Computed values

W9O24Cl5 [P2], no spin by DFT (r2SCAN) => ΔEf -2.11 eV per atom